First-principles data

At the GGA-PBEsol level, a F_N center in cubic BN in F4̄3m, cubic (in the q = +2 charge state) shows a distance from F to B (the 4 nearest B) of 1.80 Å and a stretching force constant between F and B (the 4 nearest B) of -4.5 eV/Å².
According to GGA-PBEsol, a F_As center in c-BAs (uncharged defect, fluorine relaxed away from the ideal site) (remark: from a small supercell, whose images affect the defect strongly) has a distance from F to B (the nearest B among the neighbors of F and of its starting site) of 1.42 Å, a stretching force constant between F and B (the nearest B among the neighbors of F and of its starting site) of 17.8 eV/Å², a distance from F to B (the 2nd to 4th nearest B among the neighbors of F and of its starting site) of 2.58 Å and a stretching force constant between F and B (the 2nd to 4th nearest B among the neighbors of F and of its starting site) of 0.1 eV/Å².